First-principles data

With DFT-r2SCAN, we obtain for an O atom (bonded to 1 Ga and 3 Zn; 3.73 Å from the defect) at an O vacancy holding two H (charge +2; as one H on metal and a hydroxyl; the missing O was bonded to 2 Ga and 1 Zn; nearest metals Ga at 1.8 Å, Ga at 1.9 Å, Zn at 2.6 Å, Ga at 2.9 Å and Ga at 3.7 Å) in non-crystalline In–Ga–Zn oxide with [In]:[Ga]:[Zn] = 1:4:1 (remark: not checked against measurements; a learned potential made the glass; without the cell's charged background, about 0.2 eV higher per unit of positive charge; with the core hole its sign may differ) an O 1s XPS binding energy shift (initial-state approximation) referenced to the mean of all O sites in the defect-free film of -0.02 eV and an initial-state ΔBE(O 1s) vs. the same atom without the defect of 0.13 eV.
Calculations on interstitial W (W_i) in zincblende gallium monoarsenide (space group F-43m) (N↑ − N↓ equivalent to 2 μB at q = +2 and 1 μB at q = +1) with DFT-HSE06 yield a (+2/+1) double donor level above the valence band of 0.47 eV and a (+2/+1) double donor level below the conduction band of 0.88 eV.
With PBEsol on HSE06 geometries, we obtain for a N substitutional on O neighboring a N substitutional on O (N_O–N_O) in A-lanthanum sesquioxide (charge -1, spin 1/2, on the O site with 6 La at a mean 2.73 Å and the O site with 4 La at a mean 2.39 Å, about Cs symmetry, nucleus: N with 6 La at 2.73 to 2.79 Å, 1 O at 3.07 Å and 1 N at 3.12 Å, part of the defect and with the most spin) (remark: this charge is never the stable one) an a_iso(¹⁴N) of 12.6 MHz, a ¹⁴N anisotropic hyperfine constant b (A∥ = a + 2b) of 29.0 MHz, a ¹⁴N nuclear quadrupole coupling constant of 5.06 MHz and a local spin population from Voronoi analysis of 0.725 electrons.
With DFT-HSE06, we obtain for an Ir substitutional on Ga (Ir_Ga) in zincblende gallium(III) antimonide (remark: an unsure finite-size correction; spin-orbit coupling matters here, and is left out; less sure for a partly filled d or f shell) a (0/-1) acceptor level above the valence band of 0.57 eV and a (0/-1) acceptor level below the conduction band of 0.31 eV.
Calculations on an F atom (in F5W; bonded to W; accepting an H bond from N) of reacted WF6 (split into F5H2NW (with NH2 from the slab, on N) and F (on Al)) on AlN(10-10) with one NH2 adsorbed at each top-layer Al site and one H at each top-layer N site (θ = 1.08 nm⁻²) with PBEsol ΔSCF on r2SCAN+rVV10 geometries (remark: not checked against measurements; other products may be lower) yield a F 1s binding energy shift relative to F bonded to W in gas-phase WF6 of -3.71 eV.
With RPBE ΔSCF on r2SCAN+rVV10 geometries, we obtain for a surface Ti atom (bonded to 8 Si, and to O and C of the adsorbate; level with the adsorbate-free surface's top heavy atom) beside intact adsorbed Mo(CO)6 on bare, unpassivated (001) surface of the C54 polymorph of TiSi2 (θ = 0.64 nm⁻²) (remark: its lab check passed, but had no case like this; the thin slab distorts; the surface is metastable, as it has a lower form; at best metastable, as a reacted form is lower) an EB(Ti 2p3/2) − EB(substrate Ti 2p3/2) of 0.51 eV.
With binary-encounter-Bethe (BEB) theory on G0W0 levels//ωB97X-D3(BJ), we obtain for gaseous P(NHMe)3 (name: tris(methylamino)phosphine) (remark: not checked against measurements) a kiz (Maxwellian, Te = 2 eV) of 8.6e-16 m³/s, a kiz (Maxwellian, Te = 3 eV) of 5.6e-15 m³/s, a kiz (Maxwellian, Te = 5 eV) of 3.2e-14 m³/s and a kiz (Maxwellian, Te = 10 eV) of 1.5e-13 m³/s.
Calculations on one S atom on free-standing monolayer 1H-WS2 with one S vacancy in the upper face with RPBE-D3(0) on r2SCAN+rVV10 geometries (remark: r2SCAN+rVV10 missed the one such barrier measured; bonds of the sheet break open; the guest pulls one of the sheet's atoms from its place; changing places with one of the sheet's atoms may be far easier; partly strain, at r2SCAN+rVV10's lattice constant) yield an energy of the penetration transition state with respect to the isolated atom of 1.34 eV and a transition-state energy for passing through, relative to an adatom on the pristine sheet of 3.20 eV.
Calculations on a C atom (bonded to 3 H and N; one of 4 alike) of intact adsorbed SiH2(NMe2)2 on HfO2(-111) (monoclinic, hydroxylated, 2.3 terminal OH nm⁻² + 2.3 bridging OH nm⁻²) (θ = 0.76 nm⁻²) with HSE06 ΔSCF on r2SCAN+rVV10 geometries (remark: not checked against measurements; a bond of the surface opens) yield a core-level C 1s binding-energy shift (relative to C bonded to 3 H and N in gaseous SiH2(NMe2)2) of -0.77 eV.
With r2SCAN+rVV10, we obtain for As substituting for Sn in free-standing monolayer 1T-SnSe2 (remark: such values missed their lab check) a (+1/0) donor level above the valence band of -0.04 eV, a (+1/0) donor level below the conduction band of 1.14 eV, a defect level ε(+1/0) with respect to the vacuum level of -6.37 eV, a (0/-1) acceptor level above the valence band of 0.66 eV, a (0/-1) acceptor level below the conduction band of 0.45 eV and a defect level ε(0/-1) with respect to the vacuum level of -5.68 eV.
With LAK on r2SCAN geometries, we obtain for an O atom (bonded to 3 In and 1 Zn; 3.73 Å from the defect) at an O vacancy with one H 3.5 Å away (charge -1; as H on metal; the missing O was bonded to 3 In and 1 Zn; the metals nearest to the vacant site are In at 1.9 Å, In at 2.2 Å, In at 2.2 Å, In at 2.4 Å and Zn at 2.9 Å) in non-crystalline In–Ga–Zn oxide with [In]:[Ga]:[Zn] = 4:2:3 (remark: such values missed their lab check; a learned potential made the glass; it may ionize in a larger cell; metals trap two of the electrons, and in HSE06 such forms are almost never as stable as charge +1) a C_Q(¹⁷O) of -1.62 MHz.
Calculations on NH2NH adsorbed on Ru(10-15) precovered with 1.2 dmbd per nm² (1.69 nm² cell, dmbd: 2,3-dimethylbutadiene) with rev-vdW-DF2 (remark: this method missed its lab check on clean surfaces) yield a reaction energy of formation from gaseous NH3 and gaseous H2 of 0.15 eV.
With r2SCAN+rVV10, we obtain for a Ta substitutional on Sb (Ta_Sb) in antimonselite (diantimony triselenide) (Wyckoff 4c, CN = 5 (Se), d_avg = 2.84 Å) (remark: this charge state isn't settled) a dNN(Ta–Se) at q = +2 of 2.35 Å, a Ta dopant offset from the lattice site at q = +2 of 0.62 Å, a dNN(Ta–Se) at q = +1 of 2.56 Å, a Ta dopant offset from the lattice site at q = +1 of 0.29 Å, a dNN(Ta–Se) at q = -2 of 2.36 Å and a Ta dopant offset from the lattice site at q = -2 of 0.69 Å.
With r2SCAN+rVV10 with HSE06 band edges, we obtain for a W substitutional on Al (W_Al) in ordered AlSb0.5As0.5 (space group P-4m2) (chemically ordered alloy, elemental reservoirs (Δμi = 0 for all species)) (remark: not checked against measurements) a ΔHf (EF = E_VBM + Eg/2) of 3.81 eV and a stable charge state q at midgap EF of 1 e.
Calculations on the surface reaction H2O2(ads) → OOH(ads) + H(ads) on Ir(111) precovered with 1.9 ethylcyclopentadienyl groups per nm² (simulation cell of 1.61 nm² in the surface plane) with RPBE//rev-vdW-DF2 (remark: the reactant is unbound in this method, so this means little) yield an intrinsic activation energy of the surface step, from the adsorbed reactant of 0.47 eV.
Calculations on a Zn atom (neighbours O at 1.89, 2.00, 2.02 and 2.06 Å; nearest metal In at 2.98 Å; 3.1 Å from the defect) at an O vacancy (charge +2; the missing O was bonded to 2 In and 1 Ga; nearest metals In at 2.0 Å, Ga at 2.1 Å, In at 2.7 Å, Zn at 3.1 Å and Ga at 3.1 Å) in non-crystalline In–Ga–Zn oxide with [In]:[Ga]:[Zn] = 4:1:1 with HSE06 on r2SCAN geometries (remark: such values missed their lab check; a learned potential made the glass) yield a QCC C_Q for Zn-67 of 31.2 MHz and an electric-field-gradient (EFG) asymmetry η of 0.31.